According to DD-PBE0 on HSE06 geometries, a platinum dopant on a gallium site (Pt$_\text{Ga}$) in GaAs (charge +1, spin 1, about Cs symmetry, nucleus: As with 1 Pt at 2.43 Å and 3 Ga at 2.46 to 2.50 Å, 2.43 Å from the atom with the most spin, mean of 2 alike) (remark: the ground state is unsure; sensitive to the k-mesh) has a quadrupole coupling constant e²qQ/h of ⁷⁵As of 41.4 MHz and a net unpaired spin inside the atomic Voronoi polyhedron of 0.176 electrons.